Computed values

## O vacancy at the 180° domain wall on (110) in polar orthorhombic (Pca2₁) HfO$_2$, with the tetragonal pattern reversed and the polar layers in register, charge +2, defect at (0.25, 0.75, 0.25) of the non-polar parent's cell, 3-fold O site, one defect per 73 Å² of wall, wall moving with oxygen crossing the cation plane
PBEsol on r²SCAN+rVV10 geometries results
remark: not checked against measurements; depends on the cell's width; uncorrected for its images' field, which can attract the wall
migration barrier for the domain-wall step through the defect, easier direction: 0.268 eV
E$_a$ for the wall step through the defect, harder direction: 1.183 eV
overall energy barrier for the domain wall to pass the defect, easier direction: 1.141 eV
overall barrier to wall passage through the defect, higher-barrier direction: 1.183 eV